Simulation summary

r2SCAN ΔSCF on HSE06 geometries predicts that an O atom (bonded to 2 Si at 1.61 to 1.68 Å with an angle of 119°; 3.1 Å from the defect's centre; 0.4 Å into the amorphous SiO2 from the interface) at a Ge dangling bond (backed by two Si and one Ge) (charge -1; 0.9 Å into the Si0.25Ge0.75 from the interface) in a stack of SiO2 film on a relaxed Si0.25Ge0.75(001) substrate (remark: atoms' shifts narrowly missed their lab check; one small model of the interface; the alloy is an ordered stand-in) has an O 1s CLS vs. the same atom with the defect absent of -0.55 eV. DFT-r2SCAN gives a Ga atom (bonded to 4 O; to 5 O without the defect; 2.31 Å from the defect) at an O vacancy (charge +2; the missing O was bonded to 1 In and 2 Ga; nearest metals Ga at 1.9 Å, Ga at 2.3 Å, In at 2.5 Å, In at 3.0 Å and Ga at 3.2 Å) in amorphous In-Ga-Zn oxide (In:Ga:Zn = 2:3:1) (remark: such values missed their lab check; a learned potential made the glass) a ⁷¹Ga NMR quadrupolar coupling parameter C_Q of 16.0 MHz and an electric field gradient asymmetry parameter of 0.63. HSE06 ΔSCF on r2SCAN+rVV10 geometries gives a surface O atom (bonded to H and Ga, and to Zr of the adsorbate; accepting an H bond from O; 0.6 Å below the adsorbate-free surface's top heavy atom) beside the adsorbed product of the step O-H* + Zr(NMe2)4 → O-Zr(NMe2)3* + HNMe2 on hydroxylated β-Ga2O3(010), with 5.8 terminal OH and 5.8 bridging OH per nm² (coverage 0.73 per nm²) (remark: its lab check passed, but had no case like this; the product may have lower forms) an EB(O 1s) (adsorbate-free surface E_vac = 0, calibrated to one experimental line) of 536.33 eV and a ΔBE(O 1s) vs. the substrate peak of 0.58 eV. PBEsol (partly with r2SCAN force constants) + T-matrix and Boltzmann transport predicts that a palladium-on-aluminum substitution in wurtzite AlN (q = -3, n_def = 1 × 10²⁰ cm⁻³, no scattering by free carriers) (remark: the same calculation in r2SCAN missed its lab check on dopants that give free carriers; the defect's scattering is probably a little low; from a small supercell, whose images affect the defect strongly; rough, as an atom is too loosely held to be harmonic) has a 300 K lattice thermal conductivity k⊥c of 96.7 W/(m·K) and a phonon thermal conductivity parallel to the c-axis at T = 300 K of 98.6 W/(m·K).